{"formula": "Sc2PtSi2", "sg": "Immm", "xc": "r2SCAN meta-GGA", "calculated electronic band gap Eg with SOC included [eV]": 0.00}
{"formula": "Ti8Ta2Nb", "sg": "C2/m", "xc": "r2SCAN meta-GGA", "calculated electronic band gap Eg with SOC included [eV]": 0.00}
{"formula": "PdSnSe2", "sg": "Pmn2_1", "xc": "HSE06 hybrid DFT", "calculated electronic band gap Eg with SOC included [eV]": 0.00}
{"formula": "Ca2IrBiN", "sg": "P4/mmm", "xc": "r2SCAN meta-GGA", "calculated electronic band gap Eg with SOC included [eV]": 0.00}
{"formula": "Sr3Pd4Sn2As2", "sg": "P-3m1", "xc": "HSE06 hybrid DFT", "calculated electronic band gap Eg with SOC included [eV]": 0.00}
{"formula": "Hf4IrSi", "sg": "P4/mcc", "xc": "r2SCAN meta-GGA", "calculated electronic band gap Eg with SOC included [eV]": 0.00}
{"formula": "Ti2PdSb", "sg": "P4/mmm", "xc": "r2SCAN meta-GGA", "calculated electronic band gap Eg with SOC included [eV]": 0.00}
{"formula": "Sn2AsTe", "sg": "R-3m", "xc": "r2SCAN+rVV10", "calculated electronic band gap Eg with SOC included [eV]": 0.00}
{"formula": "ScHf5P6", "sg": "C2/m", "xc": "r2SCAN meta-GGA", "calculated electronic band gap Eg with SOC included [eV]": 0.00}
{"formula": "PaPd6Cu", "sg": "P4/mmm", "xc": "r2SCAN meta-GGA", "calculated electronic band gap Eg with SOC included [eV]": 0.00}
{"formula": "TiTaMn2", "sg": "P4/mmm", "xc": "r2SCAN meta-GGA", "calculated electronic band gap Eg with SOC included [eV]": 0.00}
{"formula": "MgAl6O10", "sg": "Cm", "xc": "HSE06 hybrid DFT", "calculated electronic band gap Eg with SOC included [eV]": 3.84}
{"formula": "Sc6SnGe2S3", "sg": "C2/m", "xc": "HSE06 hybrid DFT", "calculated electronic band gap Eg with SOC included [eV]": 0.00}
{"formula": "PdPtAg4", "sg": "Pmmm", "xc": "r2SCAN meta-GGA", "calculated electronic band gap Eg with SOC included [eV]": 0.00}
{"formula": "Au3SnBi3", "sg": "R-3", "xc": "r2SCAN+rVV10", "calculated electronic band gap Eg with SOC included [eV]": 0.00}
{"formula": "K2TlAs", "sg": "Pbcm", "xc": "r2SCAN+rVV10", "calculated electronic band gap Eg with SOC included [eV]": 0.00}